## tetragonal Ge4 La2 Pt1 Rh3 (space group P-4m2)
DFT-r2SCAN results
resistivity times mean free path along worst axis: 64.7 ×10⁻¹⁶ Ω m²